Pd at the Σ5 (210)[001] symmetric tilt grain boundary in bcc Mo, substituting for Mo 1.0 Å from the boundary plane, one solute atom per 0.89 nm²
functional: r²SCAN
remark: this method missed its lab check
E_seg relative to a substitutional site in bulk Mo (negative if bound): -0.96 eV